Simulation summary

compound & space group & system & experiment & theory & remark & result \\
\hline
Nb8Au & I4/mmm & (001) plane strained biaxially by -2% & - & DFT-r2SCAN & - & atomic volume 18 Å3/atom \\
MgNi2 & Fd-3m & - & - & DFT-r2SCAN & - & bulk modulus K 139 GPa \\
GeCO4 & I-4 & - & - & MACE-MPA-0 (machine-learned potential) & - & isotropic shear modulus μ (Hill approximation) 26.98 GPa; VRH Young's modulus 67.55 GPa; elastic stiffness coefficient c11 102.6 GPa; elastic stiffness coefficient c12 -5.64 GPa; elastic stiffness coefficient c13 38.01 GPa; elastic stiffness coefficient c33 62.22 GPa \\
Cs2TlCl5 & I4mm & - & - & DFT-r2SCAN & - & calculated lowest direct bandgap 2.772 eV \\
ZnAlNSe & R3m & - & - & optPBE-vdW & without LO-TO splitting & highest Γ-point phonon frequency 505 1/cm \\
SrTa2O6 & P4/mmm & - & - & DFT-HSE06 & - & a-axis length 3.929 angstrom; unit-cell parameter c 7.957 angstrom; density ρ 7.375 g/cm^3; average nearest-neighbor distance 2.044 angstrom \\
CdGeO3 & R-3c & - & - & DFT-HSE06 & doubtful: it includes the strain energy of another functional's geometry & ΔHf -1.4 eV per atom \\
Sr2ZnPBi & P21/m & - & - & DFT-r2SCAN & - & ΔHf -1.0 eV per atom \\
PtSn2V2S10 & P-3m1 & - & - & r²SCAN+D3(BJ) & - & ΔHf -0.7 eV per atom \\
Sn4ZrS10 & P-3m1 & - & - & DFT-HSE06 & doubtful: it includes the strain energy of another functional's geometry & ΔHf -0.7 eV per atom \\
L12 Ni3Al & - & (001) plane strained biaxially by -1% & unstrained Ni3Al (Cu3Au type, Pm-3m): band gap = 0 eV (a metal, no gap) & OFR2 & - & calculated energy band gap 0.0 eV \\
BaCdBiF & P4/nmm & - & - & SOGGA & - & atomic volume 25 Å3/atom \\
YTlSe2 & R-3m & at the lattice parameters of ScTlSe2 & - & DFT-PBEsol & - & elastic stiffness coefficient c33 119.3 GPa; elastic stiffness coefficient c44 48.24 GPa; VRH Poisson's ratio 0.285; aggregate compressional wave velocity VP 3.883 km/s; S-wave velocity of the polycrystalline material 2.129 km/s; Debye temperature from elastic wave velocities 241.7 K \\
ZrNb2Mn3 & I4/mmm & - & - & MACE-MPA-0 (machine-learned potential) & - & ΔHf -0.1 eV per atom \\
C6H6N4O2 & P-1 & (001) plane strained biaxially by +1.5% & - & rVV10 & - & ΔE vs. the undeformed cell 0.440 meV per atom; average in-plane stress (tensile positive) 0.511 GPa \\
La2Ni2SnSiAs2 & P4mm & - & - & DFT-PBEsol & without LO-TO splitting & highest Γ-point phonon frequency 361 1/cm \\
CaAgPb2 & P4/nmm & - & - & DFT-r2SCAN & without LO-TO splitting & highest Γ-point phonon frequency 167 1/cm \\
Cu2GaVS4 & I-4 & - & - & DFT-PBEsol & - & atomic volume 18 Å3/atom \\
AgZnPS2O2 & C2 & - & - & SG4 & - & hole eff. mass (directional harmonic avg.) 0.998 m_0 \\
LaH2Br & R-3m & - & - & r²SCAN+rVV10 & - & atomic volume 19 Å3/atom \\
Zr6AlGa2N3 & C2/m & - & - & DFT-HSE06 & - & calculated energy band gap 0.0 eV \\
Mn2FeCoNi2 & P3m1 & - & - & DFT-r2SCAN & - & ΔHf -0.1 eV per atom \\
Sb2S3 & P21/m & - & Sb2S3 (amorphous): formation enthalpy = -35.2 kcal/mol (298 K, orange form) & r²SCAN+D3(BJ) & - & ΔHf -0.3 eV per atom \\
NbMoCu2Al4 & C2 & - & - & DFT-r2SCAN & - & a-axis length 5.193 angstrom; b 15.59 angstrom; unit-cell parameter c 8.644 angstrom; density ρ 6.036 g/cm^3; average nearest-neighbor distance 2.571 angstrom; β (conventional cell) 90.01 deg \\